Calculated properties

Compound; Symmetry; System; Method; V/N [Å³/atom]
ZrPd2CoO6; No. 74; -; r2SCAN+U; 11.4
Cr6TeO12; R-3; -; r²SCAN; 11.8
Si2Sb2Te; No. 147; -; r2SCAN+rVV10; 29.0
Cr2AlLa2N5; No. 2; -; r²SCAN; 13.3
PbCuO2; P-3m1; -; r2SCAN+U+rVV10; 16.8
Li4O3; No. 160; -; r²SCAN; 8.1
Cu9Ge; No. 148; -; r²SCAN; 11.8
Ga2Ge3Bi5; No. 1; -; r2SCAN+rVV10; 28.9
Cr2GeO5; No. 76; -; r2SCAN+U; 10.5
Ca3Fe2C2H; I-4m2; -; r²SCAN; 17.2
Y2Ge2VN5; No. 4; no spin; r²SCAN; 14.3
Ta2S5; P21/m; -; r2SCAN+rVV10; 20.0
AlFe7N2; No. 225; -; r²SCAN; 10.9
TaRuHfO7; No. 14; -; r2SCAN+rVV10; 11.7
MnSc3C4; No. 71; -; PBEsol; 10.9
TcWLi2O6; No. 146; -; r2SCAN+U; 10.8
Cu5Te2F; No. 164; -; r2SCAN+rVV10; 17.8
Pt2SeS; No. 115; -; HSE06; 20.1
ScVN2; R-3m; -; r²SCAN; 10.1
WIr2Te6; No. 2; -; r2SCAN+rVV10; 26.3
Sr2GeO3; No. 14; -; r²SCAN; 16.4
TiPt2SiS6; No. 12; -; r2SCAN+rVV10; 20.5
Mo2NiO7; No. 52; -; r2SCAN+U+rVV10; 11.3
GaCsO2; No. 122; -; r2SCAN+rVV10; 17.5